DFT results

With r²SCAN+rVV10, we obtain for monoclinic CaBiO$_3$ (space group P2$_1$/c, no. 14) a formation enthalpy of -2.06 eV per atom.
With r²SCAN+U, we obtain for monoclinic Sc$_2$Ti$_2$O$_7$ (space group C2/m, no. 12) a bulk modulus K of 147 GPa.
Calculations on a (31$\bar{1}$)-oriented monoclinic Ho$_5$CuS$_4$ surface (space group C2/m, no. 12) with r²SCAN yield a surface energy of 1.06 J/m^2.
Calculations on tetragonal VO(SO$_4$) (space group P4/nmm, no. 129) with HSE yield a theoretical direct band gap of 3.95 eV, a crystallographic density D$_x$ of 3.20 g/cm^3 and a formation energy with respect to competing phases of 15 meV per atom. Experimentally, VO(SO4) (α, P4/n) has a density of 3.36 g/cm³ (powder, X-ray density).
Calculations on a (151)-oriented orthorhombic Ti$_2$ZnAl$_3$ surface (space group Cmmm, no. 65) with r²SCAN yield a surface energy of 1.86 J/m^2.
With r²SCAN+U, we obtain for monoclinic PrFeGe$_2$O$_7$ (space group P2$_1$/c, no. 14) a bulk modulus K of 140 GPa.
With the study of doping limits (r²SCAN, against HSE06's band edges), we obtain for monoclinic Rb$_3$BAs$_2$ (space group C2/c, no. 15) a depth of the n-type pinning level below the bottom of the conduction band of -0.26 eV, an E$_{pin}$(p-type) − E$_{VBM}$ of -0.12 eV and a minimum of the electron and hole doping limits of -0.26 eV.
Calculations on the neutral O vacancy in orthorhombic CaMnSnO$_4$ (space group Pmc2$_1$, no. 26) (O-rich regime) with r²SCAN+U yield a formation energy E$_f$ of 3.90 eV.